At the r2SCAN level, LuNi4Au in F-43m, No. 216 shows a shear modulus μ of 79.1 GPa, an E of 206 GPa, a Poisson's ratio ν of 0.30, a crystal density of 12.5 g cm⁻³, an incompressibility K of 171 GPa and an A_U of 0.04.

According to r2SCAN+rVV10, Cs2AsBr5 in I4mm, No. 107 has a calculated bandgap energy of 2.75 eV.

According to r2SCAN, MgHfZnSn in Pmmm, No. 47 has a CIELAB lightness L* of 78, an a* value of 0.00, a colour coordinate b* of 0.00 and a colour coordinate C* (CIELAB) of 0.00.

At the r2SCAN level, YNiRhGe2 in I-4m2 shows a number of 4s electrons per germanium atom in filled states of 1.3, a barycentre of the filled part of the Ge 4s band referenced to the Fermi energy of -9.62 eV, a number of 4p electrons per germanium atom in filled states of 3.0 and a barycentre of the filled part of the Ge 4p band referenced to the Fermi energy of -3.79 eV.

According to r2SCAN, Os2As3P in Pm, No. 6 has a m* of holes at 10° from the a-axis of 0.80 m_e, a m_h* along b of 1.2 m_e and a hole effective mass at 10 degrees from the direction perpendicular to the ab plane of 1.9 m_e.

According to r2SCAN+rVV10, HoI2Br in C2/m, No. 12 has an electron effective mass parallel to the layers of 0.93 m_e, a m*_DOS (electrons) of 2.2 m_e, an effective conduction band density of states (300 K) of 8e+19 cm^-3, a splitting between the lowest and second-lowest conduction bands of 0.05 eV, a hole effective mass m_h* of 1.1 m_e and an in-plane m_h* of 1.3 m_e.

At the r2SCAN level, Mg4NiBi in Immm, No. 71 shows a number of 3d electrons per nickel atom in filled states of 9.1, a barycentre of the filled part of the Ni 3d band referenced to the Fermi energy of -2.00 eV, a number of 6s electrons per bismuth atom in filled states of 1.9, a barycentre of the filled part of the Bi 6s band referenced to the Fermi energy of -11.55 eV, a number of 6p electrons per bismuth atom in filled states of 4.7 and a barycentre of the filled part of the Bi 6p band referenced to the Fermi energy of -3.22 eV.

According to HSE06, Tl2FeSbO6 in P1, No. 1 has a magnitude of the largest Fe magnetic moment within atomic spheres of 3.45 μ_B, a magnitude of the largest Tl magnetic moment within atomic spheres of 0.15 μ_B and a magnitude of the largest O magnetic moment within atomic spheres of 0.12 μ_B.

According to r2SCAN, ScTaNb2C4 in P2/m has an ω_p of 5.24 eV, an RMS Fermi velocity of 6.47 ×10⁵ m/s, a λ × ρ_0 of 12.1 ×10⁻¹⁶ Ω m², a minimum plasma frequency of 5.03 eV, a largest intraband plasma frequency of 5.42 eV and a resistivity–mean free path product along the best axis of 11.3 ×10⁻¹⁶ Ω m².

At the r2SCAN level, ScMnCu4Ga2 in P4/mmm, No. 123 shows a resistivity–mean free path product along the worst axis of 17.0 ×10⁻¹⁶ Ω m² and a current spin polarisation P of 5 %.

According to r2SCAN, Y2Zr2O5S2 in I4/mmm, No. 139 has an energy above hull (E_hull) of 36 meV per atom, a cohesive energy per atom of 6.96 eV per atom and a crystal density of 4.57 g cm⁻³.

According to r2SCAN, Zn6InGa8 in R-3, No. 148 has a Zn 3d contribution to N(E_F) in states per eV per Zn atom of 0.008, an In 5s contribution to N(E_F) in states per eV per In atom of 0.12, an In 5p contribution to N(E_F) in states per eV per In atom of 0.32, a Ga 4s contribution to N(E_F) in states per eV per Ga atom of 0.10 and a Ga 4p contribution to N(E_F) in states per eV per Ga atom of 0.28.

At the HSE06 level, V3SbO9 in Cc, No. 9 shows a calculated E_g (direct) of 3.02 eV, a calculated E_g (with SOC) of 2.99 eV and a calculated lowest direct energy gap with spin–orbit effects of 3.02 eV.

At the r2SCAN level, Y6CS5 in C2/m shows a bulk modulus B_0 of 98 GPa.

According to r2SCAN, Hf4NbZn3 in P4/mmm has a CIELAB lightness L* of 78, an a* value of -1, a colour coordinate b* of 1 and a colour coordinate C* (CIELAB) of 1.

At the r2SCAN+rVV10 level, C10H8N2O2 in C2/c shows a mean Bader basin volume V_Bader of C of 10.1 Å^3, a mean Bader basin volume V_Bader of H of 5.6 Å^3, a mean Bader basin volume V_Bader of O of 14.9 Å^3 and a mean Bader basin volume V_Bader of N of 9.0 Å^3.